First-principles data

am-InGaZnO4, Ga atom (with a share of the trapped electrons; neighbours O at 1.88, 1.88, 1.90, 2.07 and 2.09 Å; nearest metal In at 2.93 Å; 2.24 Å from the defect) at an O vacancy (charge 0; the missing O was bonded to 3 In and 1 Ga; nearest metals In at 1.7 Å, In at 2.2 Å, Ga at 2.2 Å, In at 2.3 Å and Ga at 3.5 Å) by HSE06 on r2SCAN geometries (remark: such values missed their lab check; a learned potential made the glass; it may ionize in a larger cell) → ⁷¹Ga quadrupole coupling C_Q (eQV_zz/h) -20.6 MHz, EFG tensor asymmetry 0.58